Computed values

[PET-OMAD-S (machine-learned potential)] Lu2Sc2Si3 [P-6m2]: bulk modulus B = 67 GPa
[PBE] Nb2Se6Zn [P4_2/mnm]: a-axis length = 6.214 Å, cell length c = 11.13 Å, mass per unit volume = 5.601 g/cc, avg. NN distance rNN = 2.560 Å, smallest first-neighbour distance of zinc = 2.571 Å, longest Zn–neighbour distance in the first coordination sphere = 2.632 Å
[PW91] rocksalt AsTb: total magnetic moment per atom = 3.45 μB/atom
[PBE+D4] ordered In0.5Ga0.5N [P-4m2], -0.5% biaxial strain in the (001) plane: mean atomic volume = 13.4 Å³ per atom